Within r2SCAN+rVV10, the (010) facet of orthorhombic Ni3CoFe2 (space group Cmmm) (20.9 Å film) is found to have a surface energy of 2.92 J/m2.
The (100) surface of NpAsS (space group P4/nmm) (7.6 Å film) was studied in PET-OMat-S (machine-learned potential), where its surface energy equals 1.00 J/m2.
Within MEAM (force field), the (100) facet of tetragonal NiPd3 (space group I4/mmm) (5.7 Å film) is found to have a surface energy of 1.72 J/m2.
Within hybrid DFT (HSE06), the (010) surface of HfZr2TiN4 (space group C2/m) (4.7 Å film) (remark: doubtful: it includes the strain energy of another functional's geometry) is found to have a surface energy of 2.92 J/m2.
The (11-20) facet of rhombohedral FeLaO3 (space group R-3c) (5.4 Å film) was studied in LDA+SOC (remark: doubtful: it includes the strain energy of another functional's geometry), where its surface energy equals 1.17 J/m2.
Within PBEsol+D3, the (100) surface of In4AlP2Sb3 (space group C2) (19.5 Å film) (remark: doubtful: it includes the strain energy of another functional's geometry) is found to have a surface energy of 0.86 J/m2.
Within PET-OMAD-S (machine-learned potential), the (110) surface of Zr2NbPd (space group P4/mmm) (4.7 Å film) is found to have a surface energy of 1.61 J/m2.
The (100) facet of tetragonal CuAuCaGe2 (space group I-4m2) (8.5 Å film) was studied in DFT-PBEsol, where its surface energy equals 1.00 J/m2.
The (101) facet of tetragonal RhTi5Sb2 (space group I4/mcm) (9.2 Å film) was studied in DFT (r2SCAN), where its surface energy equals 1.61 J/m2.
The (100) facet of orthorhombic VZnO3 (space group Pnma) (5.1 Å film) was studied in r2SCAN+D3(BJ), where its surface energy equals 1.30 J/m2.
Within DFT (r2SCAN), the (001) facet of orthorhombic PbBa2 (space group Pnma) (21.2 Å film) is found to have a surface energy of 0.73 J/m2.
Within DFT (r2SCAN), the (0001) surface of CuSe2 (space group P63/mmc) (9.7 Å film) is found to have a surface energy of 0.66 J/m2.
The (111) surface of Fe3As (space group Pm-3m) (8.3 Å film) was studied in MACE-MPA-0 (machine-learned potential), where its surface energy equals 1.05 J/m2.
The (110) facet of tetragonal NiTa8 (space group I4/mmm) (20.2 Å film) was studied in EAM (force field), where its surface energy equals 2.03 J/m2.
The (100) facet of orthorhombic Li2KSb (space group Pmmn) (14.2 Å film) was studied in DFT (r2SCAN), where its surface energy equals 0.53 J/m2.
The (101) facet of tetragonal TaCaGe (space group P4/nmm) (10.8 Å film) was studied in DFT (LDA) (remark: doubtful: it includes the strain energy of another functional's geometry), where its surface energy equals 1.83 J/m2.
The (100) facet of orthorhombic AuCs3Ge4 (space group Pmmn) (7.1 Å film) was studied in r2SCAN+D3(BJ) (remark: doubtful: it includes the strain energy of another functional's geometry), where its surface energy equals 0.32 J/m2.
Within EAM (force field), the (010) facet of monoclinic Ag4AuPd (space group C2/m) (6.1 Å film) is found to have a surface energy of 1.09 J/m2.
Within DFT-PBEsol, the (110) facet of orthorhombic CdAs2 (space group Pna21) (9.9 Å film) is found to have a surface energy of 0.43 J/m2.
The (100) facet of orthorhombic GaAgO2 (space group Pna21) (8.2 Å film) was studied in DFT-PBEsol, where its surface energy equals 0.84 J/m2.
Within r2SCAN+D4, the (11-20) surface of CdZn2S2Se (space group R3m) (3.9 Å film) is found to have a surface energy of 0.39 J/m2.
The (110) surface of TiIr4Al5 (space group P4/mmm) (8.3 Å film) was studied in DFT (r2SCAN), where its surface energy equals 2.13 J/m2.
Within DFT (LDA), the (001) facet of scheelite-type TcKO4 (6.3 Å film) (remark: doubtful: it includes the strain energy of another functional's geometry) is found to have a surface energy of 0.30 J/m2.
Within DFT (r2SCAN), the (11-20) facet of hexagonal PdTi2N (space group P63/mmc) (4.4 Å film) is found to have a surface energy of 2.19 J/m2.
Within hybrid DFT (HSE06), the (010) facet of orthorhombic AlScGe (space group Cmcm) (19.6 Å film) (remark: doubtful: it includes the strain energy of another functional's geometry) is found to have a surface energy of 1.33 J/m2.
Within DFT (r2SCAN), the (100) surface of RbMgBi (space group P4/nmm) (12.4 Å film) is found to have a surface energy of 0.40 J/m2.
Within HISS, the (110) facet of tetragonal NiPt5Fe4 (space group P4/mmm) (7.6 Å film) (remark: doubtful: it includes the strain energy of another functional's geometry) is found to have a surface energy of 1.80 J/m2.
Within DFT (LDA), the (10-10) surface of Sr2PtSn6 (space group P-3m1) (11.6 Å film) (remark: doubtful: it includes the strain energy of another functional's geometry) is found to have a surface energy of 0.55 J/m2.
Within HISS, the (110) facet of tetragonal CuRuMo2 (space group P4mm) (6.7 Å film) (remark: doubtful: it includes the strain energy of another functional's geometry) is found to have a surface energy of 2.59 J/m2.
The (010) facet of orthorhombic FeMnB2 (space group Amm2) (7.2 Å film) was studied in DFT (r2SCAN), where its surface energy equals 3.29 J/m2.
The (010) facet of monoclinic SbGaS2Te (space group Cc) (13.9 Å film) was studied in hybrid DFT (HSE06) (remark: doubtful: it includes the strain energy of another functional's geometry), where its surface energy equals 0.04 J/m2.
The (110) surface of LaZrPd2 (space group P4/mmm) (7.1 Å film) was studied in hybrid DFT (HSE06) (remark: doubtful: it includes the strain energy of another functional's geometry), where its surface energy equals 0.97 J/m2.